r2SCAN ΔSCF on r2SCAN+rVV10 geometries predicts that a surface Ta atom (bonded to 10 Ta, and to 2 O of the adsorbate; 0.1 Å above the adsorbate-free surface's top heavy atom) beside intact adsorbed HCOOH on uncovered (110) face of tantalum (adsorbate coverage of 0.81 per nm²) has an EB(Ta 4f7/2) (EF = 0, calibrated to one experimental line) of 22.38 eV, a Ta 4f7/2 binding energy shift relative to the substrate peak of 0.81 eV, an initial-state part of BE(Ta 4f7/2) − BE(substrate Ta 4f7/2) of 0.94 eV and a final-state (screening) contribution to the Ta 4f7/2 binding energy shift from the substrate line of -0.13 eV.